DFT results

According to GGA-PBE, a Sn-for-Sb substitution (Sn_Sb) in Ga3PAsSb in No. 156 (1 in 4) (remark: doubtful) has a substitution energy E_sub of 0.52 eV.

At the GGA-PBEsol level, a Nb-for-Ti substitution (Nb_Ti) in LiLaTi2O6 in No. 25 (1 in 8) shows a substitution energy E_sub of 1.44 eV.